Simulation summary

DFT-PBEsol gives GeSiO4 (P-421m) a lattice constant a of 4.319 Å, a lattice constant c of 5.596 Å, a density of 5.240 g/cm³ and a mean distance to the nearest neighbour of 1.801 Å. DFT-PBE predicts that cubic Hf3InN4 (No. 221) has a lattice constant a of 4.609 Å, a density of 11.98 g/cm³ and a mean distance to the nearest neighbour of 2.305 Å.